Calculated properties

Q: What does r²SCAN+rVV10 give for the (010) surface of SrIrIn2 [Cmcm]?
A: The surface energy is 0.90 J/m².

Q: What does r²SCAN+rVV10 give for TlHClF (211) [Ima2, #46]?
A: The surface energy is 0.22 J/m².

Q: What does r²SCAN give for the (112) surface of SrPd2Zn2 [I4/mmm]?
A: The surface energy is 0.90 J/m².

Q: What does r²SCAN give for Ba3InSe4Cl (110) [I4/mcm, #140]?
A: The surface energy is 0.45 J/m².

Q: What does r²SCAN give for Sr9Sn3O2 (11-20) [P-3m1, #164]?
A: The surface energy is 0.57 J/m².

Q: What does r²SCAN give for the (100) surface of CaSi2O5 [Pbam] (remark: perhaps lowered by a distortion)?
A: The surface energy is 0.88 J/m².

Q: What does r²SCAN give for Na8BeAl4Si7O24Cl2 (111) [P-4, #81] (remark: may be polar)?
A: The surface energy is 1.32 J/m².

Task: estimate the r²SCAN result for Hf3Al3C (311) [Fd-3m, #227].
Answer: surface energy 1.98 J/m²

Task: estimate the r²SCAN result for AgHg2BSe4 (110) [I-4, #82].
Answer: surface energy 0.25 J/m²

Q: What does r²SCAN give for the (100) surface of Fe6BC [Pmc21]?
A: The surface energy is 2.26 J/m².

Q: What does r²SCAN+rVV10 give for BaCu2Sn2 (71-1) [C2/m, #12]?
A: The surface energy is 0.83 J/m².

Q: What does r²SCAN give for the (001) surface of Sc2TiN3 [I4/mmm]?
A: The surface energy is 1.29 J/m².

Q: What does r²SCAN give for Sr3Ga2O6 (10-11) [R-3m, #166]?
A: The surface energy is 0.94 J/m².

Q: What does r²SCAN give for SrHgCl4 (001) [I41/a, #88]?
A: The surface energy is 0.24 J/m².

Q: What does GGA-PBEsol give for Nb4CrSi3 (101) [I4/mcm, #140] (non-spin-polarized)?
A: The surface energy is 2.60 J/m².

Q: What does r²SCAN give for Ag2InGaTe4 (101) [I-4, #82]?
A: The surface energy is 0.30 J/m².

Q: What does r²SCAN give for the (100) surface of aurostibite (AuSb2)?
A: The surface energy is 0.38 J/m².

Q: What does r²SCAN give for LaAg4Ga2 (130) [Cmmm, #65]?
A: The surface energy is 1.03 J/m².

Q: What does r²SCAN give for Pd7Cu (100) [Fm-3m, #225]?
A: The surface energy is 1.77 J/m².

Task: estimate the r²SCAN result for Pt3AuB (10-10) [P-62m, #189].
Answer: surface energy 1.45 J/m²

Task: estimate the r²SCAN+rVV10 result for the (112) surface of AgCdInSe3 [Cm].
Answer: surface energy 0.47 J/m²

Task: estimate the r²SCAN+rVV10 result for Li3Zn2Sn4 (10-17) [P63/mmc, #194].
Answer: surface energy 0.83 J/m²

Task: estimate the r²SCAN result for Zr2Fe3Al (20-21) [P63/mmc, #194].
Answer: surface energy 2.27 J/m²

Task: estimate the r²SCAN result for Bi3InO6 (001) [Cmc21, #36].
Answer: surface energy 0.48 J/m²